Computed values

## monoclinic HfO₂ (space group P2₁/c, no. 14), pair made of N substituting for O and Mg substituting for Hf (NO–MgHf), charge 0, spin 1/2, on the O site with 3 Hf at a mean 2.08 Å, about C1 symmetry, nucleus: Hf with 6 O at 2.04 to 2.27 Å and 1 N at 2.24 Å, 2.24 Å from the atom with the most spin
r2SCAN on HSE06 geometries results
remark: the isotropic part lacks core polarization
isotropic component of the ¹⁷⁷Hf hyperfine tensor: -25.0 MHz
¹⁷⁷Hf anisotropic hyperfine parameter b (A∥ = a + 2b): -0.89 MHz

## ordered Hf₀.₅Zr₀.₅O₂ (space group Pc, no. 7), pair made of W substituting for Hf and C substituting for O (WHf–CO), polar orthorhombic phase, Hf and Zr in alternate (001) planes, charge -1, spin 1/2, on the O site with 1 Hf and 2 Zr at a mean 2.11 Å, about C1 symmetry, nucleus: Hf with 7 O at 2.03 to 2.28 Å, 3.75 Å from the atom with the most spin
HSE06 results
remark: hardly checked against measurements for such a metal; the isotropic part lacks core polarization
isotropic component of the ¹⁷⁷Hf hyperfine tensor: 2.54 MHz
¹⁷⁷Hf anisotropic hyperfine parameter b (A∥ = a + 2b): 0.36 MHz

## hafnon (HfSiO₄), pair made of Ti substituting for Hf and F substituting for O (TiHf–FO), charge 0, spin 1/2, about Cs symmetry, nucleus: Hf with 8 O at 2.11 to 2.27 Å, 3.57 Å from the atom with the most spin
DD-PBE0 on HSE06 geometries results
remark: hardly checked against measurements for such a metal; the isotropic part lacks core polarization
isotropic component of the ¹⁷⁷Hf hyperfine tensor: 8.79 MHz
¹⁷⁷Hf anisotropic hyperfine parameter b (A∥ = a + 2b): 0.44 MHz